With r²SCAN+D3(BJ), we obtain for Rb$_3$Al$_2$GaBi$_3$H$_3$ (No. 146) (remark: doubtful: it includes the strain energy of another functional's geometry) a mixing enthalpy with respect to P3m1 RbGaBiH and P3m1 RbAlBiH of 1.871 meV/atom.